Relaxed structures from a DFT study of these cases:
- a 2-atom Re cluster on bare rutile TiO2(110)
- a single Re adatom on bare rutile TiO2(110)
- a 3-atom Re cluster on bare rutile TiO2(110)
- a 4-atom Re cluster on bare rutile TiO2(110)
- a 5-atom Re cluster on bare rutile TiO2(110)
- a 6-atom Re cluster on bare rutile TiO2(110)

They can include metastable forms and reference structures, such as a clean host or a free molecule. Learned potentials proposed many of the starting structures, and made any amorphous part.

A slab (H12O78Re6Ti36, net moment 0.1 μB), relaxed in r2SCAN+rVV10 with the first 54 atoms held:
132
Lattice="10.9719 0 0 3.3121 10.4601 0 0 0 28.6" pbc="T T F"
H 0.693 0.504 2
H 3.074 2.247 2
H 5.455 3.991 2
H 7.836 5.734 2
H 10.216 7.477 2
H 12.597 9.221 2
H 6.2 1.511 2.433
O 2.484 1.582 2.391
O 4.865 3.325 2.391
H 8.581 3.255 2.433
H 10.962 4.998 2.433
O 7.245 5.068 2.391
H 2.371 6.741 2.433
O 9.626 6.812 2.391
H 4.751 8.485 2.433
O 12.007 8.555 2.391
H 7.132 10.228 2.433
O 3.415 10.298 2.391
O 6.676 0.872 3.001
O 9.057 2.615 3.001
O 11.438 4.358 3.001
O 2.846 6.102 3.001
O 5.227 7.845 3.001
O 7.608 9.588 3.001
Ti 0 0 4.27
Ti 5.486 0 4.27
O 9.032 0.152 4.27
O 4.321 1.591 4.27
Ti 2.381 1.743 4.27
Ti 7.867 1.743 4.27
O 11.413 1.895 4.27
O 6.701 3.335 4.27
Ti 4.761 3.487 4.27
Ti 10.247 3.487 4.27
O 2.821 3.639 4.27
O 9.082 5.078 4.27
Ti 1.656 5.23 4.27
Ti 7.142 5.23 4.27
O 5.202 5.382 4.27
O 11.463 6.822 4.27
Ti 4.037 6.973 4.27
Ti 9.523 6.973 4.27
O 7.583 7.125 4.27
O 2.871 8.565 4.27
Ti 6.417 8.717 4.27
Ti 11.903 8.717 4.27
O 9.964 8.869 4.27
O 5.252 10.308 4.27
O 6.676 0.872 5.538
O 9.057 2.615 5.538
O 11.438 4.358 5.538
O 2.846 6.102 5.538
O 5.227 7.845 5.538
O 7.608 9.588 5.538
O 2.416 1.73 6.309
O 4.787 3.462 6.309
O 7.176 5.205 6.293
O 9.549 6.941 6.271
O 11.937 8.698 6.27
O 3.353 10.442 6.295
Ti 1.198 0.842 7.432
O 8.627 0.698 7.526
O 11.021 2.431 7.52
Ti 3.631 2.626 7.452
O 2.434 4.179 7.523
Ti 11.454 4.332 7.516
Ti 6.055 4.397 7.529
O 4.805 5.934 7.501
O 7.182 7.69 7.54
Ti 10.718 7.807 7.496
O 9.564 9.436 7.543
Ti 13.052 9.524 7.495
Ti 7.622 9.568 7.545
Ti 6.685 0.863 7.573
O 4.75 1.029 7.565
Ti 9.076 2.57 7.614
O 7.138 2.755 7.587
O 9.524 4.478 7.595
Ti 2.889 6.065 7.579
Ti 8.363 6.092 7.553
O 11.911 6.221 7.582
Ti 5.237 7.826 7.57
O 3.31 7.975 7.579
O 5.672 9.731 7.561
O 9.527 7.011 8.715
O 0.032 0.03 8.84
O 7.085 5.237 8.822
O 11.968 8.734 8.775
O 2.394 1.743 8.883
O 4.738 3.508 8.881
O 11.562 4.17 9.545
O 7.563 9.638 9.532
O 6.663 0.879 9.591
O 9.1 2.443 9.595
O 3.026 5.965 9.597
O 5.244 7.773 9.57
O 9.175 4.999 10.384
O 11.601 6.751 10.408
Ti 0.04 0.043 10.619
Ti 9.689 6.866 10.645
Ti 2.377 1.757 10.657
Ti 4.779 3.433 10.669
O 7.677 7.161 10.729
Ti 12.044 8.641 10.749
O 10.059 8.866 10.652
Ti 10.191 3.47 10.778
Ti 1.652 5.164 10.754
Ti 6.356 8.681 10.84
Ti 8.723 10.429 10.799
O 6.638 3.201 10.913
Ti 7.273 5.128 10.877
O 3.042 8.628 10.904
O 9.166 0.134 11.009
Ti 7.818 1.579 10.997
Ti 4.024 6.962 10.965
O 5.291 10.322 11.016
O 4.315 1.568 11.054
O 11.465 1.871 11.062
O 2.832 3.568 11.082
O 5.115 5.197 11.37
O 11.27 4.576 12.087
O 5.367 7.642 12.12
O 7.825 9.252 12.13
O 6.833 0.436 12.151
O 8.864 2.829 12.214
O 2.606 6.378 12.189
Re 8.147 7.191 12.727
Re 10.247 8.785 12.67
Re 6.331 5.738 13.067
Re 10.284 6.022 13.072
Re 8.292 4.448 13.196
Re 12.199 7.482 13.16

A slab (H12O78Re6Ti36, net moment 1.1 μB), relaxed in r2SCAN+rVV10 with the first 54 atoms held:
132
Lattice="10.9719 0 0 3.3121 10.4601 0 0 0 28.6" pbc="T T F"
H 0.693 0.504 2
H 3.074 2.247 2
H 5.455 3.991 2
H 7.836 5.734 2
H 10.216 7.477 2
H 12.597 9.221 2
H 6.2 1.511 2.433
O 2.484 1.582 2.391
O 4.865 3.325 2.391
H 8.581 3.255 2.433
H 10.962 4.998 2.433
O 7.245 5.068 2.391
H 2.371 6.741 2.433
O 9.626 6.812 2.391
H 4.751 8.485 2.433
O 12.007 8.555 2.391
H 7.132 10.228 2.433
O 3.415 10.298 2.391
O 6.676 0.872 3.001
O 9.057 2.615 3.001
O 11.438 4.358 3.001
O 2.846 6.102 3.001
O 5.227 7.845 3.001
O 7.608 9.588 3.001
Ti 0 0 4.27
Ti 5.486 0 4.27
O 9.032 0.152 4.27
O 4.321 1.591 4.27
Ti 2.381 1.743 4.27
Ti 7.867 1.743 4.27
O 11.413 1.895 4.27
O 6.701 3.335 4.27
Ti 4.761 3.487 4.27
Ti 10.247 3.487 4.27
O 2.821 3.639 4.27
O 9.082 5.078 4.27
Ti 1.656 5.23 4.27
Ti 7.142 5.23 4.27
O 5.202 5.382 4.27
O 11.463 6.822 4.27
Ti 4.037 6.973 4.27
Ti 9.523 6.973 4.27
O 7.583 7.125 4.27
O 2.871 8.565 4.27
Ti 6.417 8.717 4.27
Ti 11.903 8.717 4.27
O 9.964 8.869 4.27
O 5.252 10.308 4.27
O 6.676 0.872 5.538
O 9.057 2.615 5.538
O 11.438 4.358 5.538
O 2.846 6.102 5.538
O 5.227 7.845 5.538
O 7.608 9.588 5.538
O 2.394 1.726 6.3
O 4.784 3.475 6.281
O 7.195 5.242 6.286
O 9.528 6.951 6.316
O 11.908 8.694 6.321
O 3.316 10.436 6.313
Ti 3.617 2.629 7.43
Ti 6.035 4.399 7.447
O 8.633 0.682 7.535
Ti 1.2 0.856 7.453
O 4.748 1.035 7.542
O 11.032 2.436 7.527
O 2.439 4.188 7.528
Ti 11.463 4.352 7.538
O 4.806 5.95 7.548
Ti 10.657 7.782 7.514
O 3.274 7.998 7.548
O 9.562 9.424 7.548
Ti 13.066 9.55 7.459
Ti 7.63 9.587 7.539
O 5.672 9.757 7.54
Ti 6.695 0.866 7.626
Ti 9.077 2.588 7.601
O 7.143 2.76 7.562
O 9.517 4.49 7.6
Ti 2.863 6.099 7.626
Ti 8.349 6.092 7.624
O 11.89 6.245 7.562
O 7.172 7.692 7.588
Ti 5.225 7.846 7.601
O 2.388 1.733 8.847
O 4.764 3.473 8.797
O 7.117 5.194 8.778
O 9.566 6.988 8.859
O 11.907 8.703 8.915
O 3.317 10.446 8.864
O 11.55 4.317 9.518
O 7.627 9.673 9.518
O 6.732 0.855 9.56
O 9.161 2.455 9.554
O 2.871 6.126 9.561
O 5.129 7.96 9.554
Ti 2.39 1.729 10.623
Ti 4.798 3.492 10.579
O 9.069 4.877 10.564
O 7.408 7.143 10.567
Ti 3.313 10.438 10.64
Ti 10.376 3.465 10.679
Ti 7.129 5.197 10.745
Ti 11.908 8.698 10.699
Ti 6.458 8.816 10.68
Ti 9.381 6.847 10.841
Ti 5.542 0.152 10.948
O 6.636 3.263 10.896
Ti 1.84 5.208 10.949
O 5.136 5.311 10.902
O 4.289 1.62 10.968
Ti 7.911 1.736 11.014
O 11.453 1.835 10.991
O 2.861 3.57 10.975
Ti 4.066 6.987 11.014
O 2.854 8.59 11.05
O 5.229 10.335 10.986
O 9.073 0.098 11.053
O 11.493 6.815 11.18
O 9.989 8.871 11.182
O 6.712 0.906 12.115
O 11.531 4.369 12.081
O 2.91 6.097 12.116
O 7.667 9.646 12.081
O 9.019 2.771 12.179
O 5.386 7.733 12.179
Re 8.643 4.619 12.819
Re 7.035 6.816 12.818
Re 10.579 6.001 12.91
Re 8.936 8.245 12.911
Re 8.159 5.952 14.667
Re 10.148 7.408 14.725

A slab (H12O78Re6Ti36, net moment 1.3 μB), relaxed in r2SCAN+rVV10 with the first 54 atoms held:
132
Lattice="10.9719 0 0 3.3121 10.4601 0 0 0 28.6" pbc="T T F"
H 0.693 0.504 2
H 3.074 2.247 2
H 5.455 3.991 2
H 7.836 5.734 2
H 10.216 7.477 2
H 12.597 9.221 2
H 6.2 1.511 2.433
O 2.484 1.582 2.391
O 4.865 3.325 2.391
H 8.581 3.255 2.433
H 10.962 4.998 2.433
O 7.245 5.068 2.391
H 2.371 6.741 2.433
O 9.626 6.812 2.391
H 4.751 8.485 2.433
O 12.007 8.555 2.391
H 7.132 10.228 2.433
O 3.415 10.298 2.391
O 6.676 0.872 3.001
O 9.057 2.615 3.001
O 11.438 4.358 3.001
O 2.846 6.102 3.001
O 5.227 7.845 3.001
O 7.608 9.588 3.001
Ti 0 0 4.27
Ti 5.486 0 4.27
O 9.032 0.152 4.27
O 4.321 1.591 4.27
Ti 2.381 1.743 4.27
Ti 7.867 1.743 4.27
O 11.413 1.895 4.27
O 6.701 3.335 4.27
Ti 4.761 3.487 4.27
Ti 10.247 3.487 4.27
O 2.821 3.639 4.27
O 9.082 5.078 4.27
Ti 1.656 5.23 4.27
Ti 7.142 5.23 4.27
O 5.202 5.382 4.27
O 11.463 6.822 4.27
Ti 4.037 6.973 4.27
Ti 9.523 6.973 4.27
O 7.583 7.125 4.27
O 2.871 8.565 4.27
Ti 6.417 8.717 4.27
Ti 11.903 8.717 4.27
O 9.964 8.869 4.27
O 5.252 10.308 4.27
O 6.676 0.872 5.538
O 9.057 2.615 5.538
O 11.438 4.358 5.538
O 2.846 6.102 5.538
O 5.227 7.845 5.538
O 7.608 9.588 5.538
O 0.036 -0.001 6.317
O 2.399 1.73 6.314
O 4.805 3.492 6.303
O 7.13 5.193 6.3
O 9.542 6.959 6.283
O 11.932 8.71 6.301
Ti 10.698 7.811 7.423
O 8.643 0.69 7.528
Ti 1.25 0.894 7.471
Ti 6.684 0.851 7.532
O 11.032 2.444 7.545
Ti 3.671 2.665 7.475
O 2.417 4.197 7.538
Ti 8.273 6.035 7.468
Ti 2.85 6.086 7.532
O 11.879 6.251 7.546
O 7.174 7.686 7.547
O 3.287 8.003 7.541
O 9.566 9.41 7.532
Ti 13.121 9.584 7.459
O 4.751 1.009 7.551
Ti 9.082 2.6 7.57
O 7.141 2.746 7.598
Ti 11.45 4.344 7.616
O 9.513 4.492 7.56
O 4.794 5.95 7.586
Ti 5.241 7.846 7.571
Ti 7.617 9.579 7.616
O 5.681 9.752 7.557
Ti 5.978 4.354 7.673
O 4.719 3.438 8.819
O 7.203 5.257 8.803
O 9.558 6.983 8.798
O 2.394 1.735 8.916
O 11.928 8.717 8.85
O 3.33 10.455 8.871
O 6.699 0.775 9.522
O 2.788 6.115 9.521
O 9.167 2.513 9.55
O 11.461 4.318 9.568
O 5.19 7.945 9.551
O 7.603 9.586 9.569
Ti 7.849 1.702 10.644
O 6.788 3.303 10.553
O 5.223 5.442 10.558
Ti 4.014 6.937 10.644
Ti 9.531 6.955 10.576
Ti 11.936 8.718 10.627
Ti 2.388 1.724 10.698
Ti 3.324 10.446 10.651
Ti 4.837 3.518 10.829
O 9.169 5.137 10.872
Ti 7.176 5.229 10.871
O 7.69 7.157 10.879
O 9.079 0.122 10.988
Ti 10.284 3.483 10.988
Ti 12.516 5.23 10.956
O 11.475 6.869 10.973
O 2.881 8.586 10.983
Ti 6.449 8.72 10.988
O 10.036 8.833 10.979
Ti 8.788 10.32 10.957
O 4.298 1.553 11.147
O 11.438 1.843 11.058
O 5.234 10.315 11.053
O 2.801 3.596 11.152
O 6.66 0.863 12.093
O 11.4 4.377 12.111
O 2.857 6.058 12.093
O 7.636 9.517 12.112
O 8.892 2.808 12.164
O 5.383 7.598 12.164
Re 5.561 2.319 12.931
Re 3.91 4.568 12.931
Re 7.468 3.753 13.115
Re 5.854 5.954 13.113
Re 5.144 3.742 14.737
Re 7.152 5.217 14.895

A slab (H12O78Re6Ti36, net moment 0.3 μB), relaxed in PBEsol with the first 54 atoms held:
132
Lattice="10.9719 0 0 3.3121 10.4601 0 0 0 28.6" pbc="T T F"
H 0.693 0.504 2
H 3.074 2.247 2
H 5.455 3.991 2
H 7.836 5.734 2
H 10.216 7.477 2
H 12.597 9.221 2
H 6.2 1.511 2.433
O 2.484 1.582 2.391
O 4.865 3.325 2.391
H 8.581 3.255 2.433
H 10.962 4.998 2.433
O 7.245 5.068 2.391
H 2.371 6.741 2.433
O 9.626 6.812 2.391
H 4.751 8.485 2.433
O 12.007 8.555 2.391
H 7.132 10.228 2.433
O 3.415 10.298 2.391
O 6.676 0.872 3.001
O 9.057 2.615 3.001
O 11.438 4.358 3.001
O 2.846 6.102 3.001
O 5.227 7.845 3.001
O 7.608 9.588 3.001
Ti 0 0 4.27
Ti 5.486 0 4.27
O 9.032 0.152 4.27
O 4.321 1.591 4.27
Ti 2.381 1.743 4.27
Ti 7.867 1.743 4.27
O 11.413 1.895 4.27
O 6.701 3.335 4.27
Ti 4.761 3.487 4.27
Ti 10.247 3.487 4.27
O 2.821 3.639 4.27
O 9.082 5.078 4.27
Ti 1.656 5.23 4.27
Ti 7.142 5.23 4.27
O 5.202 5.382 4.27
O 11.463 6.822 4.27
Ti 4.037 6.973 4.27
Ti 9.523 6.973 4.27
O 7.583 7.125 4.27
O 2.871 8.565 4.27
Ti 6.417 8.717 4.27
Ti 11.903 8.717 4.27
O 9.964 8.869 4.27
O 5.252 10.308 4.27
O 6.676 0.872 5.538
O 9.057 2.615 5.538
O 11.438 4.358 5.538
O 2.846 6.102 5.538
O 5.227 7.845 5.538
O 7.608 9.588 5.538
O 2.387 1.747 6.316
O 4.769 3.487 6.31
O 7.172 5.241 6.294
O 9.572 7 6.321
O 11.886 8.698 6.33
O 3.312 10.454 6.311
Ti 1.164 0.838 7.437
Ti 6.02 4.388 7.434
Ti 6.668 0.869 7.49
O 4.737 1.041 7.523
O 11 2.435 7.546
Ti 3.583 2.627 7.459
O 7.129 2.781 7.547
Ti 11.426 4.353 7.496
O 4.818 5.946 7.534
Ti 2.884 6.11 7.528
Ti 8.416 6.174 7.488
O 3.289 7.992 7.517
Ti 13.021 9.535 7.509
O 5.662 9.748 7.535
O 8.622 0.722 7.578
Ti 9.067 2.611 7.578
O 2.429 4.191 7.582
O 9.502 4.502 7.551
O 11.903 6.24 7.622
O 7.167 7.696 7.587
Ti 5.22 7.852 7.568
O 9.553 9.452 7.605
Ti 7.609 9.598 7.581
Ti 10.743 7.847 7.684
O 7.124 5.209 8.83
O 9.509 6.942 8.829
O 2.402 1.723 8.869
O 4.789 3.462 8.858
O 11.98 8.744 8.874
O 3.365 10.431 8.869
O 6.596 0.974 9.541
O 11.414 4.237 9.488
O 2.997 6.136 9.55
O 9.067 2.619 9.645
O 5.088 7.895 9.582
O 7.518 9.7 9.562
Ti 1.697 5.148 10.461
Ti 10.974 0.044 10.645
Ti 2.432 1.737 10.638
Ti 4.759 3.444 10.629
Ti 7.069 5.218 10.626
O 9.907 8.923 10.605
Ti 7.697 1.734 10.699
O 11.518 6.775 10.673
O 9.023 5.093 10.777
O 7.489 7.13 10.758
Ti 9.537 7.058 10.826
Ti 6.232 8.748 10.81
O 9.089 0.31 10.885
O 2.855 3.616 10.891
Ti 11.802 8.893 10.946
O 6.668 3.348 11.019
Ti 10.303 3.365 10.962
O 5.163 5.31 11.03
Ti 8.668 10.339 10.957
O 4.301 1.606 11.09
O 11.463 1.866 11.076
Ti 4.056 6.911 11.083
O 5.251 10.376 11.052
O 2.954 8.777 11.396
O 11.566 4.478 11.989
O 6.804 0.749 12.126
O 2.666 6.219 12.134
O 5.369 7.738 12.135
O 7.663 9.34 12.109
O 9.193 3.323 12.43
Re 11.539 6.394 12.712
Re 9.232 5.333 12.758
Re 7.882 7.205 12.823
Re 12.828 8.388 13.113
Re 11.105 9.915 13.324
Re 10.04 7.89 13.729

A slab (H12O78Re6Ti36), relaxed in rev-vdW-DF2 with the first 54 atoms held:
132
Lattice="10.9719 0 0 3.3121 10.4601 0 0 0 28.6" pbc="T T F"
H 0.693 0.504 2
H 3.074 2.247 2
H 5.455 3.991 2
H 7.836 5.734 2
H 10.216 7.477 2
H 12.597 9.221 2
H 6.2 1.511 2.433
O 2.484 1.582 2.391
O 4.865 3.325 2.391
H 8.581 3.255 2.433
H 10.962 4.998 2.433
O 7.245 5.068 2.391
H 2.371 6.741 2.433
O 9.626 6.812 2.391
H 4.751 8.485 2.433
O 12.007 8.555 2.391
H 7.132 10.228 2.433
O 3.415 10.298 2.391
O 6.676 0.872 3.001
O 9.057 2.615 3.001
O 11.438 4.358 3.001
O 2.846 6.102 3.001
O 5.227 7.845 3.001
O 7.608 9.588 3.001
Ti 0 0 4.27
Ti 5.486 0 4.27
O 9.032 0.152 4.27
O 4.321 1.591 4.27
Ti 2.381 1.743 4.27
Ti 7.867 1.743 4.27
O 11.413 1.895 4.27
O 6.701 3.335 4.27
Ti 4.761 3.487 4.27
Ti 10.247 3.487 4.27
O 2.821 3.639 4.27
O 9.082 5.078 4.27
Ti 1.656 5.23 4.27
Ti 7.142 5.23 4.27
O 5.202 5.382 4.27
O 11.463 6.822 4.27
Ti 4.037 6.973 4.27
Ti 9.523 6.973 4.27
O 7.583 7.125 4.27
O 2.871 8.565 4.27
Ti 6.417 8.717 4.27
Ti 11.903 8.717 4.27
O 9.964 8.869 4.27
O 5.252 10.308 4.27
O 6.676 0.872 5.538
O 9.057 2.615 5.538
O 11.438 4.358 5.538
O 2.846 6.102 5.538
O 5.227 7.845 5.538
O 7.608 9.588 5.538
O 2.395 1.731 6.327
O 4.769 3.476 6.316
O 7.172 5.231 6.303
O 9.573 7.004 6.344
O 11.879 8.679 6.34
O 3.324 10.456 6.316
Ti 6.006 4.384 7.437
Ti 1.167 0.839 7.469
Ti 3.586 2.609 7.485
Ti 11.44 4.349 7.506
Ti 2.885 6.103 7.522
Ti 8.428 6.167 7.506
O 3.292 7.989 7.55
Ti 13.021 9.532 7.49
O 8.629 0.719 7.563
O 4.741 1.034 7.578
O 11.015 2.433 7.555
Ti 9.056 2.602 7.551
O 7.126 2.784 7.576
O 2.431 4.186 7.57
O 9.505 4.503 7.565
O 4.819 5.944 7.554
O 11.907 6.242 7.637
O 7.164 7.69 7.609
Ti 7.617 9.586 7.56
O 5.666 9.741 7.573
Ti 6.684 0.874 7.697
Ti 5.225 7.855 7.67
O 9.553 9.438 7.655
Ti 10.738 7.839 7.75
O 2.404 1.72 8.904
O 4.769 3.482 8.884
O 7.104 5.227 8.856
O 9.486 6.921 8.885
O 11.977 8.787 8.888
O 3.373 10.414 8.898
O 11.446 4.252 9.518
O 6.685 0.97 9.644
O 9.077 2.563 9.589
O 3.013 6.114 9.578
O 7.526 9.663 9.599
O 5.118 7.881 9.67
Ti 7.055 5.208 10.636
Ti 1.7 5.294 10.555
O 11.533 6.829 10.556
Ti 2.439 1.744 10.686
Ti 4.717 3.473 10.666
O 9.89 8.849 10.702
Ti 3.341 10.451 10.68
Ti 10.311 3.311 10.768
O 9.037 5.017 10.806
Ti 9.62 6.941 10.943
O 7.537 7.088 10.936
Ti 11.799 8.87 10.944
Ti 8.731 10.369 10.888
O 9.141 0.278 10.973
Ti 7.829 1.819 11.045
O 6.636 3.354 11.048
O 2.813 3.62 10.962
Ti 6.347 8.789 11.007
O 4.322 1.619 11.098
O 11.462 1.843 11.063
O 5.163 5.33 11.085
Ti 4.096 6.973 11.113
O 5.256 10.362 11.144
O 2.933 8.686 11.412
O 11.402 4.402 12.088
O 7.682 9.461 12.14
O 9.014 2.964 12.201
O 2.581 6.149 12.177
O 5.369 7.716 12.247
O 6.85 0.725 12.252
Re 9.222 5.083 12.834
Re 7.877 6.911 12.992
Re 11.499 6.127 13.085
Re 12.768 8.226 13.162
Re 11.064 9.749 13.395
Re 9.993 7.706 13.895

A slab (H12O78Re6Ti36, net moment 1 μB), relaxed in PBEsol with the first 54 atoms held:
132
Lattice="10.9719 0 0 3.3121 10.4601 0 0 0 28.6" pbc="T T F"
H 0.693 0.504 2
H 3.074 2.247 2
H 5.455 3.991 2
H 7.836 5.734 2
H 10.216 7.477 2
H 12.597 9.221 2
H 6.2 1.511 2.433
O 2.484 1.582 2.391
O 4.865 3.325 2.391
H 8.581 3.255 2.433
H 10.962 4.998 2.433
O 7.245 5.068 2.391
H 2.371 6.741 2.433
O 9.626 6.812 2.391
H 4.751 8.485 2.433
O 12.007 8.555 2.391
H 7.132 10.228 2.433
O 3.415 10.298 2.391
O 6.676 0.872 3.001
O 9.057 2.615 3.001
O 11.438 4.358 3.001
O 2.846 6.102 3.001
O 5.227 7.845 3.001
O 7.608 9.588 3.001
Ti 0 0 4.27
Ti 5.486 0 4.27
O 9.032 0.152 4.27
O 4.321 1.591 4.27
Ti 2.381 1.743 4.27
Ti 7.867 1.743 4.27
O 11.413 1.895 4.27
O 6.701 3.335 4.27
Ti 4.761 3.487 4.27
Ti 10.247 3.487 4.27
O 2.821 3.639 4.27
O 9.082 5.078 4.27
Ti 1.656 5.23 4.27
Ti 7.142 5.23 4.27
O 5.202 5.382 4.27
O 11.463 6.822 4.27
Ti 4.037 6.973 4.27
Ti 9.523 6.973 4.27
O 7.583 7.125 4.27
O 2.871 8.565 4.27
Ti 6.417 8.717 4.27
Ti 11.903 8.717 4.27
O 9.964 8.869 4.27
O 5.252 10.308 4.27
O 6.676 0.872 5.538
O 9.057 2.615 5.538
O 11.438 4.358 5.538
O 2.846 6.102 5.538
O 5.227 7.845 5.538
O 7.608 9.588 5.538
O 2.398 1.724 6.305
O 4.779 3.465 6.282
O 7.199 5.24 6.279
O 9.532 6.95 6.317
O 11.908 8.69 6.326
O 3.318 10.433 6.318
Ti 3.613 2.625 7.445
Ti 6.026 4.396 7.419
O 8.633 0.679 7.539
Ti 1.201 0.856 7.452
O 4.75 1.031 7.549
O 11.038 2.438 7.529
O 2.438 4.187 7.535
Ti 11.464 4.352 7.545
O 4.808 5.948 7.544
Ti 10.657 7.788 7.516
Ti 13.065 9.55 7.463
Ti 7.63 9.586 7.543
O 5.678 9.757 7.543
Ti 6.699 0.871 7.604
Ti 9.085 2.589 7.637
O 7.144 2.757 7.56
O 9.518 4.488 7.603
Ti 2.865 6.103 7.603
Ti 8.354 6.094 7.612
O 11.894 6.245 7.567
O 7.174 7.689 7.59
Ti 5.229 7.851 7.633
O 3.276 7.996 7.552
O 9.566 9.423 7.551
O 2.388 1.729 8.848
O 4.768 3.474 8.795
O 7.113 5.189 8.755
O 9.559 6.978 8.856
O 11.908 8.7 8.916
O 3.322 10.448 8.866
O 11.54 4.329 9.534
O 7.639 9.657 9.532
O 6.745 0.861 9.556
O 9.177 2.448 9.562
O 2.886 6.132 9.556
O 5.132 7.972 9.562
O 9.027 4.831 10.546
O 7.358 7.114 10.548
Ti 2.392 1.726 10.627
Ti 4.803 3.491 10.579
Ti 3.32 10.441 10.64
Ti 10.411 3.506 10.747
Ti 7.106 5.177 10.68
Ti 11.904 8.692 10.703
Ti 6.509 8.832 10.741
Ti 9.354 6.822 10.823
Ti 5.573 0.184 10.942
O 6.635 3.244 10.907
Ti 1.884 5.222 10.942
O 5.123 5.311 10.916
O 4.289 1.616 10.974
Ti 7.942 1.735 10.985
O 11.455 1.835 11.006
O 2.862 3.566 10.979
Ti 4.077 7.014 10.986
O 5.233 10.332 11
O 9.076 0.09 11.056
O 2.851 8.591 11.051
O 11.483 6.807 11.19
O 9.982 8.857 11.194
O 6.737 0.899 12.105
O 11.587 4.379 12.121
O 2.915 6.118 12.105
O 7.698 9.685 12.12
O 9.012 2.759 12.206
O 5.376 7.726 12.206
Re 8.634 4.605 12.749
Re 7.019 6.807 12.752
Re 10.568 5.973 12.869
Re 8.91 8.234 12.871
Re 8.157 5.947 14.609
Re 10.118 7.38 14.694

A slab (H12O78Re6Ti36, net moment 1 μB), relaxed in rev-vdW-DF2 with the first 54 atoms held:
132
Lattice="10.9719 0 0 3.3121 10.4601 0 0 0 28.6" pbc="T T F"
H 0.693 0.504 2
H 3.074 2.247 2
H 5.455 3.991 2
H 7.836 5.734 2
H 10.216 7.477 2
H 12.597 9.221 2
H 6.2 1.511 2.433
O 2.484 1.582 2.391
O 4.865 3.325 2.391
H 8.581 3.255 2.433
H 10.962 4.998 2.433
O 7.245 5.068 2.391
H 2.371 6.741 2.433
O 9.626 6.812 2.391
H 4.751 8.485 2.433
O 12.007 8.555 2.391
H 7.132 10.228 2.433
O 3.415 10.298 2.391
O 6.676 0.872 3.001
O 9.057 2.615 3.001
O 11.438 4.358 3.001
O 2.846 6.102 3.001
O 5.227 7.845 3.001
O 7.608 9.588 3.001
Ti 0 0 4.27
Ti 5.486 0 4.27
O 9.032 0.152 4.27
O 4.321 1.591 4.27
Ti 2.381 1.743 4.27
Ti 7.867 1.743 4.27
O 11.413 1.895 4.27
O 6.701 3.335 4.27
Ti 4.761 3.487 4.27
Ti 10.247 3.487 4.27
O 2.821 3.639 4.27
O 9.082 5.078 4.27
Ti 1.656 5.23 4.27
Ti 7.142 5.23 4.27
O 5.202 5.382 4.27
O 11.463 6.822 4.27
Ti 4.037 6.973 4.27
Ti 9.523 6.973 4.27
O 7.583 7.125 4.27
O 2.871 8.565 4.27
Ti 6.417 8.717 4.27
Ti 11.903 8.717 4.27
O 9.964 8.869 4.27
O 5.252 10.308 4.27
O 6.676 0.872 5.538
O 9.057 2.615 5.538
O 11.438 4.358 5.538
O 2.846 6.102 5.538
O 5.227 7.845 5.538
O 7.608 9.588 5.538
O 2.397 1.723 6.311
O 4.786 3.472 6.292
O 7.201 5.244 6.304
O 9.525 6.947 6.334
O 11.91 8.693 6.332
O 3.319 10.434 6.325
Ti 3.613 2.637 7.449
Ti 1.196 0.866 7.476
O 11.032 2.436 7.544
O 2.438 4.186 7.546
Ti 6.033 4.406 7.463
Ti 11.459 4.36 7.545
Ti 10.651 7.787 7.529
Ti 7.627 9.593 7.545
Ti 13.064 9.556 7.477
O 8.634 0.681 7.558
O 4.749 1.034 7.564
Ti 9.073 2.593 7.627
O 7.141 2.76 7.586
O 9.517 4.492 7.627
O 4.807 5.947 7.568
O 11.892 6.248 7.584
O 7.175 7.688 7.614
Ti 5.223 7.852 7.628
O 3.275 7.997 7.573
O 9.566 9.424 7.568
O 5.674 9.755 7.56
Ti 6.692 0.868 7.658
Ti 2.863 6.102 7.658
Ti 8.342 6.1 7.664
O 4.759 3.47 8.827
O 7.11 5.189 8.818
O 2.386 1.731 8.877
O 9.576 6.995 8.9
O 11.914 8.706 8.946
O 3.321 10.448 8.894
O 11.551 4.325 9.55
O 6.73 0.854 9.602
O 9.155 2.459 9.59
O 2.872 6.121 9.602
O 5.133 7.951 9.592
O 7.638 9.666 9.551
Ti 4.792 3.485 10.615
O 9.064 4.886 10.609
O 7.417 7.131 10.615
Ti 2.391 1.728 10.664
Ti 10.39 3.474 10.715
Ti 11.917 8.702 10.734
Ti 6.475 8.823 10.719
Ti 3.32 10.441 10.679
Ti 7.117 5.184 10.796
O 6.635 3.257 10.935
O 5.134 5.307 10.948
Ti 9.39 6.851 10.887
Ti 5.551 0.149 11.007
O 4.289 1.613 11.017
O 11.45 1.835 11.04
O 2.858 3.568 11.03
Ti 1.842 5.213 11.008
O 5.231 10.329 11.034
O 9.076 0.101 11.108
Ti 7.92 1.734 11.062
Ti 4.07 6.992 11.063
O 2.86 8.588 11.099
O 11.495 6.812 11.227
O 9.989 8.87 11.232
O 11.522 4.349 12.134
O 7.649 9.641 12.136
O 6.714 0.91 12.182
O 9.011 2.78 12.247
O 2.917 6.096 12.182
O 5.394 7.718 12.249
Re 8.654 4.624 12.882
Re 7.045 6.82 12.883
Re 10.607 6.014 12.965
Re 8.958 8.263 12.967
Re 8.179 5.963 14.743
Re 10.172 7.423 14.794
